First-principles data

Formula; Symmetry; System; Method; Result; experiment
massicot (lead monoxide); -; at p = 1 GPa; DD-RSH-CAM; theoretical band gap 3.14 eV; PbO (orthorhombic, Pbcm) at ambient pressure: band gap = 2.7 eV (indirect)
Li2BaSiO4 (barium lithium orthosilicate); #121; ε_biax = +1% in the (100) plane; r2SCAN+rVV10; theoretical smallest direct gap 5.336 eV; -